First-principles data

Task: estimate the HISS result for O vacancy near the amorphous SiO2/amorphous InGaZnO4 interface (1.6 Å into the amorphous SiO2 from interface 1) (remark: one site in one model; one charge is only metastable; the same calculation in HSE06 missed its lab check).
Answer: (+2/0) charge transition level above the a-InGaZnO4 VBM 3.79 eV

Task: estimate the r2SCAN meta-GGA result for O_i point defect near the interface of a-Al2O3 on a-InGaZnO4 (1.5 Å into the amorphous InGaZnO4 from interface 1, bonded to 1 O at charge +2, bonded to 1 Al + 1 Ga at charge -2) (remark: one site in one model; one charge is only metastable; the glass itself may hold the carrier; includes a wider rearrangement of the stack; the defect moves or rebonds away from this site; not converged with the cell's size; its depth differs with its charge; the same calculation in HSE06 missed its lab check).
Answer: (-1/-2) charge transition level above the a-InGaZnO4 VBM -0.93 eV